Computed values

Compound & Space group & Case & Theory & Result \\
\hline
YSnN2 & R-3m & - & r2SCAN+D3(BJ)-ATM & density of states within about 0.2 eV of the Fermi level 0.751 states/eV per atom; mean Fermi velocity 2.778 10⁵ m/s \\
FeCo4 & R-3m & on the lattice of IrCo4 & r²SCAN & density of states within about 0.2 eV of the Fermi level 0.771 states/eV per atom; spin polarisation near the Fermi level -65.77 %; largest spin moment on one atom 2.949 μB \\
Sc3GeTe2 & Immm & on the lattice of Sc3SiTe2 & r²SCAN & density of states within about 0.2 eV of the Fermi level 0.398 states/eV per atom \\
ordered Hf0.5ZrTi0.5N & Pm & - & r²SCAN & density of states within about 0.2 eV of the Fermi level 0.437 states/eV per atom; Drude plasma energy (mean over directions) 3.711 eV; resistivity times mean free path, ρλ (mean over directions) 15.73 10⁻¹⁶ Ω m² \\
L10 VPt & - & -2% uniaxial strain along [001] & r2SCAN-L & density of states within about 0.2 eV of the Fermi level 0.773 states/eV per atom; mean Fermi velocity 4.052 10⁵ m/s; energy relative to the unstrained cell 6.604 meV/atom; uniaxial stress, positive in tension -6.776 GPa \\
W3Nb & Cmcm & - & r2SCAN-L & density of states within about 0.2 eV of the Fermi level 0.346 states/eV per atom \\
PdNi2InSb & P3m1 & at 2.5 GPa & HSE & density of states within about 0.2 eV of the Fermi level 0.372 states/eV per atom \\
HfReSi & P-62m & on the lattice of TaReSi & r²SCAN & density of states within about 0.2 eV of the Fermi level 0.232 states/eV per atom \\